Calculated properties

Calculations on the first intermediate in the aqueous cleavage of the Si-N bond of Si(NH2)3-NH2 (a cluster model of silicon nitride) by HF with H3PO4 (3 further explicit waters, etchant at 1 mol/L, its parts already together, associative path; at this point: adduct) with B3LYP-D4/C-PCM yield a silicon–nitrogen separation along the bond to the leaving group of 1.952 Å, a new Si–F bond length of 1.726 Å and a ∠(new bond, bond to LG) of 176 °.

With B3LYP-D4/C-PCM, we obtain for Si(OH)2F–NHSiH3 in an aqueous environment (dash indicates the target bond, before onset of attack) a silicon–nitrogen separation along the bond to the leaving group of 1.689 Å.

Calculations on the transition state of the gas-phase reaction Si(CH3)3(N(CH3)2) + SiH3NHSiH3 → Si(CH3)3(N(SiH3)2) + HN(CH3)2 (singlet path; second reactant: a molecular model of an imide bridge; surface modeled: silicon nitride) with ωB97X-D3(BJ) yield a d(Si–N) of the breaking bond of 1.94 Å, a Si–N Mayer BO (bond being broken) of 0.71, a d(H–N) of the breaking bond of 1.84 Å, a H–N Mayer BO (bond being broken) of 0.09, a bond-forming Si···N distance of 2.33 Å and a Mayer bond order of the developing silicon–nitrogen bond of 0.41.

Calculations on the gas-phase reaction Si(CH3)3(N(CH3)2) + cyclo[OSiH2OSiH2OSiH2] → Si(CH3)3(OSiH2OSiH2OSiH2N(CH3)2) (second reactant: a molecular model of a siloxane ring of three Si; surface modeled: silica) with ωB97X-D3(BJ) yield a Si–N distance in the product (broken bond) of 4.55 Å, a MBO of the broken Si–N bond in the product of 0.00, a Si–O internuclear separation for the product's new bond of 1.66 Å, a Mayer bond order of the new Si-O bond in the product of 1.03, a Si–N internuclear separation for the product's new bond of 1.71 Å and a Mayer bond order of the new Si-N bond in the product of 1.12.